DFT results

We ran PBEsol on S_As (site 4 of 4) in GaAl4PAs4 [P1, No. 1] (1-in-12 replacement) (remark: doubtful) and found that its substitution energy E_sub is 0.0 eV.
We ran PBEsol on W_Ta in Ta2CoAl3 [R-3m, No. 166] (1-in-8 replacement) and found that its substitution energy E_sub is 0.4 eV.
When As_Ge in Zr3TiVGe3 [P-31m, No. 162] (1-in-12 replacement) is calculated with MS-PBEl (remark: doubtful: it includes the strain energy of another functional's geometry), the substitution energy E_sub is -0.5 eV.
We ran PBEsol on Bi_In in Sc3In2Te6 [C2/m, No. 12] (1-in-6 replacement) and found that its substitution energy E_sub is 0.5 eV.
We ran AM05 on W substituting for Ti in anti-CdI2-type Ti2O [P-3m1] (1 in 18) (remark: doubtful: it includes the strain energy of another functional's geometry) and found that its substitution energy E_sub is 2.4 eV.
When P substituting for S in UOS [P4/nmm] (1 in 8) is calculated with r2SCAN, the substitution energy E_sub is 2.4 eV.
We ran PBEsol on Se_Te (next to 2 Cd and 2 Hg) in Cd4HgS3Te2 [Cm, No. 8] (1-in-6 replacement) and found that its substitution energy E_sub is -0.3 eV.
When Bi_P in TaP [I41md, No. 109] (1-in-18 replacement) is calculated with rev-vdW-DF2 (remark: doubtful: it includes the strain energy of another functional's geometry), the substitution energy E_sub is 4.4 eV.
When Zn_Ga (site 1 of 2) in Ga3AlP4 [C2221, No. 20] (1-in-12 replacement) is calculated with r2SCAN (remark: doubtful), the substitution energy E_sub is 1.1 eV.
When Si_P (next to 1 Al and 3 Ga) in Ga2Al3N3P2 [R3m, No. 160] (1-in-8 replacement) is calculated with HSE06 (remark: doubtful: it includes the strain energy of another functional's geometry), the substitution energy E_sub is 1.9 eV.
When Sn_Mg in Mg3Zr4 [P63/m, No. 176] (1-in-12 replacement) is calculated with r2SCAN+SOC (remark: doubtful: it includes the strain energy of another functional's geometry), the substitution energy E_sub is -1.2 eV.
When P_O in cubic perovskite SrFeO3 [Pm-3m, No. 221] (1-in-24 replacement) is calculated with PBEsol (remark: doubtful), the substitution energy E_sub is 2.8 eV.
We ran r2SCAN+D3(BJ) on Sb_Sn in a sheet of SnO2 (1-in-12 replacement) (remark: doubtful: it includes the strain energy of another functional's geometry) and found that its substitution energy E_sub is 1.9 eV.
We ran HSE06+D3(BJ) on Sb_Se (site 2 of 5) in Ga4Al4Te3Se5 [P3m1, No. 156] (1-in-20 replacement) (remark: doubtful: it includes the strain energy of another functional's geometry) and found that its substitution energy E_sub is 2.5 eV.
We ran MACE-MPA-0 (machine-learned potential) on Na_V in VSe [Cmcm, No. 63] (1-in-16 replacement) (remark: doubtful: it relaxed to a cell whose proportions differ from the given one's by over 8%) and found that its substitution energy E_sub is -1.4 eV.
When Ni_Al in Cu2Sb-type MnAlGe (1-in-8 replacement) is calculated with MACE-MPA-0 (machine-learned potential), the substitution energy E_sub is 0.6 eV.